α-quartz SiO2, B_Si-C_O pair, charge -1, spin 1, about C1 symmetry, nucleus: O with 1 B at 1.47 Å and 1 Si at 1.58 Å, 2.53 Å from the atom with the most spin by DD-PBE0 on HSE06 geometries => isotropic ¹⁷O hyperfine coupling a -3.21 MHz, axial ¹⁷O hyperfine coupling b (A∥ = a + 2b) -1.89 MHz, quadrupole coupling eQVzz/h of ¹⁷O -5.98 MHz, net spin on the atom (in its Voronoi cell) 0.023 electrons
monoclinic HfO2, Co_i, charge +3, spin 1, about Ci symmetry, nucleus: O with 3 Hf at 2.07 to 2.08 Å, 3.64 Å from the atom with the most spin, mean of 2 alike by HSE => isotropic ¹⁷O hyperfine coupling a -0.68 MHz, axial ¹⁷O hyperfine coupling b (A∥ = a + 2b) -0.64 MHz, quadrupole coupling eQVzz/h of ¹⁷O -0.82 MHz, field-gradient asymmetry η 0.88, net spin on the atom (in its Voronoi cell) 0.003 electrons, net p spin on the atom (in its PAW sphere) 0.003 electrons
theta-Al2O3, N_O, charge +2, spin 1/2, on the O site with 3 Al at a mean 1.83 Å, about C1 symmetry, nucleus: O with 1 N at 1.38 Å and 2 Al at 1.85 to 2.24 Å, 1.38 Å from the atom with the most spin by DD-PBE0 on HSE06 geometries => isotropic ¹⁷O hyperfine coupling a -26.2 MHz, axial ¹⁷O hyperfine coupling b (A∥ = a + 2b) -35.4 MHz, quadrupole coupling eQVzz/h of ¹⁷O -11.9 MHz, net spin on the atom (in its Voronoi cell) 0.185 electrons